DFT results

* bare α-Al2O3(0001), surface Al atom (bonded to 3 O, and to N of the adsorbate; 0.3 Å above the adsorbate-free surface's top heavy atom; one of 3 alike) beside intact adsorbed W(NtBu)2(NMe2)2, coverage 0.73 per nm²: r2SCAN on r2SCAN+rVV10 geometries Bader charge on Al in the ground state 2.46 e, Bader charge on core-ionised Al, counting the hole's positive charge 2.92 e, range of initial-state Al 2p3/2 core-level shifts among like atoms (max − min) 0.49 eV
* initially bare TiN(100), then modified (N replaced by O: 8.4 per nm²), recoil ejection of Ti from the surface, kick along the outward normal to the Ti atom, which has 2 Ti-N and 3 Ti-O bonds to the surface and lies 0.36 Å below the highest atom, 0.71 nm² cell at 0 K, one trajectory after a recoil of 6.922 eV: r2SCAN molecular dynamics normal component of the Ti kinetic energy after 111.95 fs 0.80 eV, normal component of the Ti kinetic energy after 142.83 fs 0.60 eV
* β-Ga2O3 (C2/m), nitrogen-on-oxygen substitution (N_O), charge +2, spin 1/2, on the O site with 3 Ga at a mean 1.91 Å, about C1 symmetry, nucleus: O with 3 Ga at 1.82 to 1.94 Å, 2.84 Å from the atom with the most spin: PBEsol on HSE06 geometries isotropic ¹⁷O HFCC -5.72 MHz, anisotropic part b of the ¹⁷O hyperfine interaction (A∥ = a_iso + 2b) -4.07 MHz, ¹⁷O quadrupole coupling constant 6.53 MHz, atomic spin population (Voronoi partitioning) 0.023 electrons
* hydrogen-covered 4H-SiC(000-1), reaction SiH2(g) + H* → SiH3* (insertion in a surface bond) at a surface C atom, A = 0.98 nm² per surface cell: HSE06-D3(BJ)//r2SCAN+rVV10 (remark: not checked against measurements; a structure isn't fully relaxed) transition state energy with respect to the isolated reactants -0.06 eV
* rearranged OH-terminated amorphous InGaZnO4 with 1.7 OH/nm² replaced by Br, surface area of 1.16 nm² per cell: r2SCAN+rVV10 (remark: one patch of a glass that a learned potential made) mean net atomic charge (Bader) of added Br with 1 In neighbours -0.60 e, average Br-In distance for added Br with 1 bonded In neighbors 2.562 Å
* perovskite polymorph of BaTiO3, epitaxial (001) film, -3% in-plane biaxial strain, P4mm symmetry, axes apc ≤ bpc: PBEsol on r2SCAN+rVV10 geometries (remark: this method missed its lab check) optical dielectric constant along the a axis 6.23, optical dielectric constant along the b axis 6.23, optical permittivity ε∞ along c 5.24
* gaseous WCl5(OMe2), name: pentachloro(dimethyl ether)tungsten: ωB97M-V//ωB97X-D3(BJ) weight of W-centered 5d orbitals in the relaxed anion's excess-electron orbital 67 %, weight of Cl-centered 3p orbitals in the relaxed anion's excess-electron orbital 29 %, RMS radius of the excess-electron orbital in the relaxed anion 1.7 Å
* gas-phase reaction PdCl → Pd + Cl: CCSD(T)//PBE0-D3(BJ) (remark: not checked against measurements) bond dissociation energy at 298 K (as an enthalpy) 274.8 kJ mol⁻¹
* short-circuited thin-film capacitor of (001)-oriented P4mm PbZr0.5Ti0.5O3 contacted by the SrO planes of two SrMoO3(001) electrodes, 17 cation planes thick, ending in (Zr,Ti)O2, ordered alloy, cubic perovskite SrMoO3 strained to fit the film, abrupt single-domain model: RPBE on r2SCAN+rVV10 geometries (remark: not checked against measurements; carriers spilled into the film in r2SCAN+rVV10, so barriers and fields reflect a pinned band edge, not the interface) Ez in the film (+z along the out-of-plane polarization) -4.9 MV/cm
* vacuum-separated HfO2 (001) slab containing 12 cation planes and constructed from the tetragonal structure (space group P42/nmc), bare slab, Miller indices for a 3.6 × 3.6 × 5.2 Å cell: r2SCAN+rVV10 (remark: the same calculation in HSE06 missed its lab check; the k-mesh can miss a band edge) ionization energy from the bulk VBM averaged over both surfaces 8.39 eV
* Si-I, gold-hydrogen pair (Au_Si–H_i), μ_tot(q = 0) = 2 μB, μ_tot(q = -1) = 1 μB: HSE06 (remark: the spin is unsure) mass-weighted lattice relaxation ΔQ between the 0 and -1 charge states 3.74 amu^½ Å, largest single-atom relaxation between charge states 0 and -1 0.74 Å
* freestanding (001)-oriented monoclinic Hf0.5Zr0.5O2 (P21/c) thin film with a thickness of 6 cation layers, Hf and Zr ordered in alternating planes, 1 × (O → NH) per face per 27 Å² surface cell: HSE06 on r2SCAN+rVV10 geometries (remark: not checked against measurements; sensitive to the arrangement of H; the k-mesh can miss a band edge) EEA from the bulk CB edge on the high-vacuum-level side of the film 2.03 eV, Eea relative to the bulk conduction-band edge (face with the lower vacuum energy) 1.91 eV
* quartz (SiO2) (P3221), carbon-on-silicon substitution (C_Si), charge +1, spin 1/2, about C1 symmetry, nucleus: O with 1 Si at 1.66 Å, with the most spin: r2SCAN on HSE06 geometries (remark: in a test radical the isotropic part was over 25% off the all-electron value) isotropic ¹⁷O HFCC -93.4 MHz, anisotropic part b of the ¹⁷O hyperfine interaction (A∥ = a_iso + 2b) -132 MHz
* Ni(PH3)⁻ formation from gaseous Ni(CO)(PH3) by electron-induced dipolar dissociation with loss of CO⁺: r2SCAN-D4//ωB97X-D3(BJ) (remark: not checked against measurements; the double hybrid and the other functionals disagree) 0 K thermochemical threshold energy 16.21 eV
* clean Ru(0001) surface, reaction Ru(tmm)(CO)3 → C7H5O3Ru* + H* (by C-H scission; Ru(tmm)(CO)3 = tricarbonyl(trimethylenemethane)ruthenium) at a full inhibitor layer of pyridine (bound by pyridine → pyridine*; 2.5 per nm²), A = 1.57 nm² per cell: rev-vdW-DF2//r2SCAN+rVV10 (remark: not checked against measurements; an unconfirmed saddle; the inhibitors move aside, over an unknown barrier) TS energy relative to separated reactants 0.82 eV, activation energy Ea referenced to the adsorbed state 1.36 eV, inhibitor-induced shift in transition-state energy (inhibited minus uninhibited surface, each at its best site) 3.85 eV
* Pd3Ti2 (Cmcm), structure relaxed with r2SCAN, axes chosen so that a > b > c: HSE06 + Boltzmann transport with a constant mean free path (remark: not checked against measurements) [ρ(B) − ρ(0)]/ρ(0) (orbital, B ⊥ J, mean of three axes, Bλ = 100 T nm) 3.3 %, [ρ(B) − ρ(0)]/ρ(0) (orbital, B ⊥ J, mean of three axes, Bλ = 1000 T nm) 73 %, orbital LMR at B × MFP = 100 T nm (mean of three axes) 2.0 %, orbital LMR at B × MFP = 1000 T nm (mean of three axes) 32 %
* electron-induced cleavage of a free AlH(NH3) molecule into neutral AlH, the NH3⁺ fragment ion and 2 outgoing electrons: r2SCAN-D4//ωB97X-D3(BJ) (remark: not checked against measurements) 0 K thermochemical threshold energy 10.54 eV
* PtBaSi3 (I4mm), at the r2SCAN equilibrium geometry: LAK + Boltzmann transport with a constant mean free path (remark: the same calculation in r2SCAN missed its lab check) ordinary low-field Hall coefficient RH for B ∥ a at 295 K (negative for electrons) 0.820 ×10⁻¹⁰ m³/C, weak-field ordinary Hall constant at 295 K for a c-axis field (positive if hole-like) 3.43 ×10⁻¹⁰ m³/C, ordinary RH at 295 K (low-field limit, directional average, negative if electron-like) 1.69 ×10⁻¹⁰ m³/C
* sinoite (Si2ON2), boron-on-nitrogen substitution (B_N): r2SCAN with HSE06 band edges (remark: such peaks were too low in GaN) luminescence band maximum for radiative capture of an electron by the defect with charge 0 2.62 eV
* O vacancy in amorphous Ga–Zn–O with a cation ratio Ga:Zn of 1:1, 162-atom supercell, sample 7, EF at the CBM, referenced to ½O2: HSE06 (remark: a learned potential made the glass; not checked against measurements) combined formation (lowest) and long-range migration energy, E_f + Eb, in the +2 charge state 5.10 eV
* a-InZnO (In:Zn = 1:3), O atom (bonded to 2 In and 2 Zn; 2.70 Å from the defect) at an O vacancy holding two H (charge 0; as two H on metals; the missing O was bonded to 1 In and 3 Zn; nearest metals Zn at 2.1 Å, Zn at 2.1 Å, Zn at 2.3 Å, In at 2.3 Å and Zn at 3.2 Å): r²SCAN (remark: not checked against measurements; a learned potential made the glass; with the core hole its sign may differ) initial-state O 1s binding energy relative to the average for oxygen in the defect-free film 0.10 eV, initial-state O 1s core-level binding energy shift relative to the same atom in the defect-free structure 0.02 eV
* bromellite (BeO), interstitial silicon (Si_i): DD-RSH-CAM nearest-neighbour distance dNN of Si (neighbour: O), charge +4 1.73 Å, nearest-neighbour distance dNN of Si (neighbour: O), charge +2 1.68 Å, nearest-neighbour distance dNN of Si (neighbour: O), charge 0 1.59 Å, nearest-neighbour distance dNN of Si (neighbour: O), charge -1 1.65 Å, nearest-neighbour distance dNN of Si (neighbour: O), charge -2 1.67 Å, nearest-neighbour distance dNN of Si (neighbour: Be), charge -3 2.00 Å
* interstitial N at the (011) twin grain boundary in C54-phase TiSi2, 1 solute atom per 1.13 nm², axes chosen with a < b < c: RPBE (remark: not checked against measurements; the fracture surfaces are metastable) solute-induced change in the work of separation per solute atom in the Rice-Wang model, lowest-energy site on either fracture surface (negative = embrittling) -2.40 eV
* amorphous indium gallium zinc oxide with an atomic ratio of In:Ga:Zn = 4:2:3, In atom (bonded to 5 O; to 6 O without the defect; 2.34 Å from the defect) at an O vacancy (charge +2; the missing O was bonded to 2 In and 1 Ga; nearest metals In at 2.3 Å, In at 2.3 Å, Ga at 2.4 Å, Zn at 2.6 Å and Zn at 3.4 Å): HSE06 on r2SCAN geometries (remark: such values missed their lab check, which had only other elements; a learned potential made the glass) ¹¹⁵In NMR quadrupolar coupling parameter C_Q 261 MHz
* gas-phase reaction MoF6 + HCl → MoClF5 + HF: ωB97X-D3(BJ) ΔrS(298 K, 1 bar) 12.1 J/(mol K), change in zero-point energy on reaction 3.6 kJ mol⁻¹
* gaseous VCl3(OiPr): ωB97M-V//PBE0-D3(BJ) multiplicity (2S + 1) of the ground state 2
* the gas-phase ion-pair formation e⁻ + ScCl3(OH2) → ScCl2(OH2)⁺ + Cl⁻ + e⁻: CCSD(T)//ωB97X-D3(BJ) (remark: not checked against measurements) 0 K thermochemical threshold energy 8.05 eV
* gas-phase ion-pair formation e⁻ + RhMe(CO)4 → RhMe(CO)3⁻ + CO⁺ + e⁻: B2GP-PLYP-D3(BJ)//ωB97X-D3(BJ) (remark: not checked against measurements) 0 K thermochemical threshold energy 13.77 eV
* gaseous Ta(NtBu)F, name: (tert-butylimido)fluorotantalum: ωB97M-V//ωB97X-D3(BJ) (remark: spin-contaminated) E(triplet) − E(singlet) 0.38 eV
* clean Si0.75Ge0.25(001)-(2×1) strained to Si (−1.0%), reaction SiH4(g) → SiH3* + H* (dissociative adsorption) at the two atoms of one dimer (bare Si and bare Si), A = 2.36 nm² per surface cell: r2SCAN+rVV10 (remark: one random arrangement of the alloy) Si-Si bond length of the newly formed bond in the product 2.34 Å, H-Si internuclear distance across the new bond in the optimized product structure 1.49 Å
* the reaction Al(CH3)2Cl* → Al(CH3)Cl* + CH3* on Ni(111): RPBE//rev-vdW-DF2 (remark: a bond is so stretched that an adsorbate may be little more than its pieces; a pose with a barely broken bond is lower; it probably has a faster way to split) intrinsic activation energy of the surface step, from the adsorbed reactant 0.00 eV
* the gas-phase reaction Ru(acac)2(CO)2 → Ru(acac)2(CO) + CO, acac: acetylacetonate: r2SCAN-D4//PBE0-D3(BJ) (remark: the same calculation in ωB97M-V missed its lab check) enthalpy change for the reaction at 298 K 198.1 kJ mol⁻¹